Calculated properties

At the r2SCAN level, rhombohedral Ta2 W3 [#166] shows a mean atomic volume of 16.6 Å³ per atom.